Calculated properties

Ga at the Mn position in L12 MnPt3 (Pm-3m) (substituted fraction x = 1/8) was studied in hybrid DFT (HSE06) (remark: doubtful: it includes the strain energy of another functional's geometry), where its energy of substitution equals 0.2 eV. Within DFT (r2SCAN), P at the As position (site 2 of 3) in InAl5N3As3 (Cm) (substituted fraction x = 1/9) is found to have an energy of substitution of -0.5 eV. Li at the Mg position (site 1 of 2) in Ba5SrMg4 intermetallic (P4/mmm) (substituted fraction x = 1/16) was studied in vdW-DF3-opt1 (remark: doubtful: it includes the strain energy of another functional's geometry), where its energy of substitution equals 0.3 eV. Al at the Ge position (site 1 of 5) in titanium gallium germanide (Ti4GaGe7) (C2) (substituted fraction x = 1/28) was studied in DFT (r2SCAN), where its energy of substitution equals 0.0 eV.